Calculated properties

[PBEsol (partly with r²SCAN force constants) + T-matrix and Boltzmann transport] 4H-SiC (P63mc), interstitial Ti, 4H polytype, charge +2, 2 unpaired electrons, no free-carrier scattering, 1e20 defects/cm³, averaged over directions (remark: the same calculation in r2SCAN missed its lab check on dopants that give free carriers; the defect's scattering is probably a little low; leaves out scattering by the defect's spin or reorientation; from a small supercell, whose images affect the defect strongly; the force constants are rough): lattice contribution to the thermal conductivity at 200 K = 350 W/m·K, lattice contribution to the thermal conductivity at 400 K = 147 W/m·K, lattice contribution to the thermal conductivity at 600 K = 99.3 W/m·K
[r²SCAN + T-matrix and Boltzmann transport] cubic C (Fd3̄m, No. 227), Re substitutional, q = +1, S = 2/2, without phonon–carrier scattering, n_def = 1×10²⁰ cm⁻³ (remark: this method missed its lab check on dopants that give free carriers; leaves out scattering by the defect's spin or reorientation): lattice contribution to the thermal conductivity at 200 K = 444 W/m·K, lattice contribution to the thermal conductivity at 400 K = 400 W/m·K, lattice contribution to the thermal conductivity at 600 K = 375 W/m·K
[HSE06 (partly with r²SCAN force constants) + T-matrix and Boltzmann transport] β-Si₃N₄, Sr substituting for Si, orientationally averaged, 1×10²⁰ cm⁻³ defects in the -2 charge state, Sr displaced on relaxation into an interstitial–vacancy-like pair, without phonon–carrier scattering (remark: the same calculation in r2SCAN missed its lab check on dopants that give free carriers; the defect's scattering is probably a little low; this method makes the pure crystal's conductivity far too high): lattice contribution to the thermal conductivity at 200 K = 83.5 W/m·K, lattice contribution to the thermal conductivity at 400 K = 51.5 W/m·K, lattice contribution to the thermal conductivity at 600 K = 39.4 W/m·K